First-principles data

When an oxygen divacancy (V(O)–V(O)) in wurtzite zinc oxide (space group P6_3mc) (charge +1, spin 1/2, about C1 symmetry, nucleus: Zn with 3 O at 1.94 to 1.95 Å, with the most spin) is calculated with DD-PBE0 on HSE06 geometries (remark: this charge is never the stable one), the quadrupole coupling eQVzz/h of ⁶⁷Zn is 38.7 MHz and the net spin on the atom (in its Voronoi cell) is 0.186 electrons.